Relaxed structures from a DFT study of Mg on In's site next to P on In's site in InP (F-43m)

They can include metastable forms, forms that only their symmetry keeps from distorting, and reference structures, such as a clean host or a free molecule. Many lattices were held, and may come from another functional. Learned potentials proposed many of the starting structures, and made any amorphous part.

A supercell with the defect (30 In, 1 Mg and 33 P atoms, net moment 1 μB), relaxed in r2SCAN:
64
Lattice="0 0 11.8134 0 11.8135 0 -11.8135 0 0" pbc="T T T"
In -11.787 5.929 0
In -5.895 5.901 0.019
In -8.866 8.843 0.007
In -2.93 8.887 0.033
In -5.908 11.811 0.002
In -0.015 11.779 0.031
P -10.334 1.485 1.489
P -4.425 1.468 1.484
P -7.406 4.429 1.491
P -1.468 4.428 1.453
P -10.364 7.412 1.469
P -4.373 7.361 1.522
P -7.375 10.328 1.484
P -1.428 10.27 1.539
In -5.922 2.945 2.94
In -8.904 5.957 2.919
In -2.93 11.776 2.923
In -0.03 2.959 2.951
In -2.889 5.854 3.015
Mg -11.767 8.798 3.013
In -5.891 8.85 2.958
In -8.867 11.804 2.97
P -7.394 1.491 4.441
P -1.481 1.465 4.427
P -4.452 4.426 4.429
P -7.401 7.385 4.425
P -10.364 10.342 4.401
P -4.373 10.286 4.447
P -10.467 4.553 4.491
P -1.266 7.184 4.623
In -8.901 2.989 5.905
In -2.955 2.959 5.87
In -5.927 5.919 5.893
P -0.002 5.864 5.941
In -8.904 8.89 5.854
In -11.787 11.811 5.884
In -5.893 11.791 5.908
In -2.888 8.793 5.954
P -1.421 4.531 7.273
P -10.462 7.319 7.258
P -10.343 1.487 7.38
P -4.418 1.488 7.381
P -7.393 4.438 7.372
P -4.451 7.381 7.385
P -7.403 10.319 7.379
P -1.469 10.356 7.382
In -11.81 2.983 8.828
In -8.899 5.906 8.822
In -2.953 5.937 8.847
In -0.028 8.855 8.848
In -8.868 0 8.855
In -2.958 0.007 8.87
In -5.918 2.955 8.85
In -5.92 8.872 8.866
P -7.385 1.474 10.335
P -1.459 1.488 10.324
P -10.344 4.433 10.323
P -4.421 4.429 10.318
P -7.394 7.37 10.319
P -1.481 7.382 10.342
P -10.336 10.321 10.324
P -4.425 10.327 10.345
In -2.961 2.944 11.802
In -8.871 2.954 11.806

A supercell with the defect (30 In, 1 Mg and 33 P atoms, net moment 1 μB), relaxed in HSE06:
64
Lattice="0 0 11.8134 0 11.8135 0 -11.8135 0 0" pbc="T T T"
In -11.787 5.928 0
In -5.894 5.902 0.018
In -8.866 8.842 0.007
In -2.93 8.886 0.034
In -5.908 11.811 0.002
In -0.015 11.781 0.03
P -10.335 1.486 1.488
P -4.426 1.468 1.484
P -7.405 4.43 1.49
P -1.47 4.429 1.453
P -10.361 7.408 1.467
P -4.373 7.361 1.523
P -7.375 10.328 1.483
P -1.43 10.274 1.535
In -5.921 2.944 2.94
In -8.903 5.957 2.92
In -2.93 11.776 2.923
In -0.031 2.959 2.95
In -2.89 5.852 3.017
Mg -11.765 8.799 3.012
In -5.89 8.85 2.959
In -8.866 11.804 2.969
P -7.395 1.493 4.441
P -1.48 1.465 4.426
P -4.452 4.424 4.429
P -7.4 7.385 4.425
P -10.36 10.344 4.403
P -4.373 10.285 4.448
P -10.47 4.554 4.494
P -1.269 7.182 4.627
In -8.901 2.989 5.907
In -2.954 2.957 5.868
In -5.926 5.917 5.893
P -0.001 5.861 5.945
In -8.902 8.89 5.854
In -11.787 11.81 5.884
In -5.892 11.792 5.907
In -2.889 8.794 5.959
P -1.418 4.533 7.271
P -10.466 7.317 7.255
P -10.343 1.487 7.38
P -4.418 1.489 7.38
P -7.394 4.438 7.372
P -4.451 7.381 7.386
P -7.402 10.319 7.378
P -1.469 10.357 7.383
In -11.808 2.983 8.828
In -8.9 5.905 8.821
In -2.953 5.937 8.847
In -0.029 8.855 8.849
In -2.958 0.008 8.87
In -5.918 2.954 8.85
In -5.92 8.871 8.867
In -8.868 11.812 8.855
P -7.386 1.474 10.334
P -1.46 1.49 10.323
P -10.344 4.433 10.322
P -4.421 4.429 10.317
P -7.395 7.37 10.318
P -1.481 7.382 10.341
P -10.336 10.321 10.324
P -4.426 10.328 10.344
In -2.961 2.944 11.802
In -8.87 2.954 11.806

A supercell with the defect (30 In, 1 Mg and 33 P atoms, net moment 1 μB), relaxed in PBEsol:
64
Lattice="0 0 11.8134 0 11.8135 0 -11.8135 0 0" pbc="T T T"
In -5.893 5.897 0.019
In -8.864 8.841 0.003
In -2.931 8.888 0.032
In -5.908 11.811 0.001
In -0.013 11.782 0.029
P -10.335 1.487 1.491
P -4.426 1.469 1.484
P -7.408 4.43 1.493
P -1.468 4.429 1.452
P -10.363 7.411 1.463
P -4.374 7.362 1.521
P -7.377 10.328 1.482
P -1.428 10.275 1.536
In -5.922 2.945 2.939
In -8.907 5.957 2.922
In -2.931 11.778 2.921
In -0.032 2.961 2.956
In -2.89 5.853 3.016
Mg -11.769 8.795 3.017
In -5.891 8.851 2.957
In -8.863 11.807 2.97
P -7.394 1.494 4.442
P -1.48 1.462 4.427
P -4.454 4.425 4.428
P -7.401 7.386 4.424
P -10.362 10.347 4.4
P -4.374 10.288 4.445
P -10.476 4.56 4.5
P -1.272 7.183 4.627
In -11.784 -0.001 5.887
In -8.902 2.991 5.907
In -2.953 2.96 5.867
In -5.926 5.919 5.893
P -0.002 5.861 5.946
In -8.904 8.889 5.854
In -5.891 11.791 5.91
In -2.892 8.794 5.956
P -10.472 7.31 7.248
P -1.411 4.533 7.27
P -10.34 1.485 7.382
P -4.416 1.491 7.38
P -7.392 4.438 7.373
P -4.451 7.381 7.386
P -7.404 10.317 7.378
P -1.469 10.357 7.381
In -11.807 2.981 8.828
In -8.901 5.905 8.82
In -2.947 5.938 8.845
In -0.03 8.852 8.846
In -2.958 0.009 8.869
In -5.917 2.953 8.851
In -5.92 8.872 8.866
In -8.867 11.809 8.858
P -7.385 1.474 10.335
P -1.459 1.489 10.324
P -10.341 4.43 10.323
P -4.419 4.43 10.314
P -7.393 7.369 10.317
P -1.48 7.382 10.345
P -10.337 10.318 10.324
P -4.426 10.328 10.343
In -2.962 2.945 11.801
In -8.868 2.953 11.81
In -11.784 5.924 11.81

A supercell with the defect (30 In, 1 Mg and 33 P atoms, net moment 1 μB), relaxed in RPBE:
64
Lattice="0 0 11.8134 0 11.8135 0 -11.8135 0 0" pbc="T T T"
In -11.785 5.929 -0.001
In -5.895 5.898 0.021
In -8.867 8.841 0.01
In -2.927 8.888 0.036
In -5.908 11.812 0.001
In -0.013 11.773 0.035
P -10.335 1.486 1.491
P -4.423 1.466 1.486
P -7.412 4.43 1.493
P -1.468 4.43 1.451
P -10.376 7.421 1.476
P -4.372 7.361 1.522
P -7.375 10.328 1.484
P -1.412 10.255 1.551
In -5.923 2.944 2.939
In -8.912 5.958 2.921
In -2.924 11.77 2.918
In -0.031 2.962 2.955
In -2.885 5.86 3.016
Mg -11.775 8.786 3.026
In -5.89 8.85 2.959
In -8.867 11.803 2.97
P -7.395 1.491 4.445
P -1.481 1.463 4.426
P -4.452 4.428 4.427
P -7.404 7.386 4.424
P -10.376 10.336 4.389
P -4.369 10.285 4.447
P -10.478 4.563 4.502
P -1.258 7.186 4.621
In -8.903 2.993 5.904
In -2.954 2.96 5.868
P -11.812 5.862 5.945
In -5.926 5.921 5.891
In -8.908 8.893 5.851
In -11.785 11.81 5.882
In -5.888 11.789 5.908
In -2.883 8.791 5.95
P -10.473 7.31 7.243
P -1.412 4.538 7.265
P -10.343 1.487 7.379
P -4.417 1.491 7.381
P -7.393 4.44 7.371
P -4.45 7.382 7.384
P -7.405 10.317 7.378
P -1.468 10.358 7.38
In 0.001 2.984 8.826
In -8.903 5.912 8.816
In -2.949 5.936 8.845
In -0.027 8.853 8.845
In -8.867 0.001 8.855
In -2.957 0.009 8.87
In -5.919 2.957 8.85
In -5.92 8.872 8.868
P -7.385 1.475 10.336
P -1.455 1.485 10.327
P -10.343 4.435 10.32
P -4.419 4.43 10.316
P -7.395 7.369 10.32
P -1.48 7.383 10.343
P -10.334 10.319 10.323
P -4.423 10.327 10.346
In -2.961 2.943 11.801
In -8.873 2.954 11.806
